Simulation summary

According to r2SCAN, Cs$_{2}$HfClBr$_{5}$ (No. 107) (remark: doubtful) has a mean electron effective mass of 1.59 m_e.
At the LDA (VWN) level, elpasolite Cs$_{2}$KAlF$_{6}$ (No. 225) shows a mean electron effective mass of 0.44 m_e.
According to PBEsol, Fr$_{2}$TeCl$_{6}$ (No. 225) ((110)-plane biaxial strain: +2.4%) (remark: doubtful) has a mean electron effective mass of 0.69 m_e.
At the rVV10 level, NiPtO4 (P-3m1) (-2% uniaxial strain along [0001]) (remark: doubtful: the gap is so narrow that the bands may be inverted) shows a mean electron effective mass of 1.18 m_e.